[r2SCAN] monoclinic zirconium iron phosphide (Zr3Fe5P4) (space group Pm): Fermi-level density of states = 0.43 per eV per atom
[r2SCAN] ScHf2P2 (space group P4/mbm): Hf quadrupolar coupling constant CQ (absolute value) = 1031 MHz, highest Hf NQR frequency = 221 MHz, P-site Vzz = 1.48 ×10²¹ V/m², asymmetry parameter η of the P EFG tensor = 0.39